With RPBE//r2SCAN+rVV10, we obtain for the ligand transfer F* + HBr → Br* + HF, which hands Br to a top La atom (originally bonded to 9 F) on LaF3(0001) (1.33 nm² cell) (remark: not checked against measurements) an energy of the most strongly bound state found (relative to the separated reactants) of -0.35 eV and a reaction energy (from the most strongly bound state found to the separated products) of 0.39 eV.

Calculations on the ligand transfer F* + BFCl2 → Cl* + BF2Cl, which hands Cl to a top Li atom (originally bonded to 5 F) on LiF(100) (1.18 nm² cell) with RPBE//r2SCAN+rVV10 (remark: not checked against measurements) yield an energy of the most strongly bound state found (relative to the separated reactants) of -0.14 eV and a reaction energy (from the most strongly bound state found to the separated products) of 0.03 eV.